ZnCdSSe [Pm, #6] (under uniaxial strain of +1% in the [010] direction) was studied in DFT-r2SCAN, where its volume per atom equals 24 Å^3/atom.